Simulation summary

| Compound | Space group | System | Theory | Remark | Result | measured |
|---|---|---|---|---|---|---|
| NiAs-type scandium monotelluride | No. 194 | -1.6% strain applied along the [11-20] axis | r2SCAN | - | DOS within ~0.2 eV of EF 0.768 states/eV per atom; avg. Fermi velocity vF 3.089 10⁵ m/s; strain-induced change in total energy 1.281 meV per atom; σ (uniaxial, tension positive) -1.118 GPa | - |
| Hg2Cd2S3Se | No. 123 | - | HSE06 | - | DOS within ~0.2 eV of EF 0.128 states/eV per atom | - |
| L12 PdCu3 | - | -3% strain applied along the [111] axis | r2SCAN | - | DOS within ~0.2 eV of EF 0.322 states/eV per atom; avg. Fermi velocity vF 7.656 10⁵ m/s; strain-induced change in total energy 7.390 meV per atom; σ (uniaxial, tension positive) -6.669 GPa | - |
| TiIr | P4/mmm | -2.4% uniaxial strain along [001] | HSE06 | - | DOS within ~0.2 eV of EF 0.612 states/eV per atom; avg. Fermi velocity vF 5.469 10⁵ m/s; σ (uniaxial, tension positive) -6.074 GPa | - |
| La2Au3Al4Ge | No. 115 | -3% strain applied along the [100] axis | HSE06 | - | DOS within ~0.2 eV of EF 0.306 states/eV per atom; strain-induced change in total energy 6.082 meV per atom; σ (uniaxial, tension positive) -3.387 GPa | - |
| Zr3Cu4SiGe | P-6 | - | HSE06 | - | DOS within ~0.2 eV of EF 0.266 states/eV per atom | - |
| 2H-TaS2 | P63/mmc | - | TM | - | DOS within ~0.2 eV of EF 0.774 states/eV per atom | - |
| LaPtAlO6 | No. 149 | biaxially strained by -3% in the (10-10) plane | r2SCAN+rVV10 | - | DOS within ~0.2 eV of EF 0.854 states/eV per atom | - |
| CsInHgSe2 | No. 67 | - | LDA+SOC | - | DOS within ~0.2 eV of EF 0.128 states/eV per atom | - |
| iron (Fe) | No. 225 | - | PBEsol | - | DOS within ~0.2 eV of EF 1.633 states/eV per atom; avg. Fermi velocity vF 3.770 10⁵ m/s; spin polarisation of the electronic states near the Fermi level -8.82 %; VRH shear modulus G 188.6 GPa; Young's modulus (Voigt–Reuss–Hill average) 467.1 GPa; C11 451.8 GPa | Fe (Im-3m): Young's modulus = 211.4 GPa (293 K, soft); Fe (α, Im-3m): shear modulus = 82 GPa (293 K) |
| ZrAl3-type Pd3In | No. 139 | biaxially strained by -0.5% in the (001) plane | LDA | doubtful: the average over energy may be far from the value at the Fermi level itself, and can even change the other way | DOS within ~0.2 eV of EF 0.447 states/eV per atom | - |
| HfTi2Ga4 | No. 71 | P = 16 GPa | PBEsol | - | DOS within ~0.2 eV of EF 0.397 states/eV per atom | - |
| Hf2NbGa2 | No. 127 | - | optB88-vdW | - | DOS within ~0.2 eV of EF 0.874 states/eV per atom | - |
| hexagonal nickel nitride | - | -2% strain applied along the [11-20] axis | PBEsol | - | DOS within ~0.2 eV of EF 0.591 states/eV per atom; strain-induced change in total energy 2.470 meV per atom; σ (uniaxial, tension positive) -4.059 GPa | - |
| Cr2ZnN | No. 194 | - | LAK | - | DOS within ~0.2 eV of EF 0.685 states/eV per atom | - |
| Rh2RuAl4 | No. 160 | - | PBEsol | doubtful: the average over energy may be far from the value at the Fermi level itself, and can even change the other way | DOS within ~0.2 eV of EF 0.610 states/eV per atom | - |